DFT results

coesite (silica) (#15); r2SCAN; bulk modulus K: 105 GPa [measured: bulk modulus = 96 GPa (coesite, 300 K)]
Zn3Hf2 (#63); r2SCAN; bulk modulus K: 122 GPa
TiSn2O4 (Pbam), no spin; r²SCAN+rVV10; bulk modulus K: 68 GPa
GeSe2 (P-3m1); r²SCAN+rVV10; bulk modulus K: 38 GPa
ordered Cd0.75Zn0.25S (#31); r²SCAN+rVV10; bulk modulus K: 67 GPa
AlMg6Li12 (#148); r²SCAN+rVV10; bulk modulus K: 21 GPa
LiNbO3-type nickel titanate; r²SCAN+U; bulk modulus K: 198 GPa
Ruddlesden–Popper V2Sr3O7; r2SCAN; bulk modulus K: 159 GPa